DFT results

Q: What does r2SCAN give for the Cr7Mo(10-14) surface (R-3m, rhombohedral)?
A: The surface energy is 2.9 J m⁻².

Q: What does r2SCAN give for the HfNi2Sb(10-13) surface (P63/mmc, hexagonal) (NM calculation)?
A: The surface energy is 1.7 J m⁻².

Task: estimate the r2SCAN result for the (103) surface of chalcopyrite CdGeAs2 (I-42d).
Answer: surface energy 0.6 J m⁻²

Q: What does r²SCAN+rVV10 give for the (100) surface of CuHg2AlS4 (I-42m)?
A: The surface energy is 0.6 J m⁻².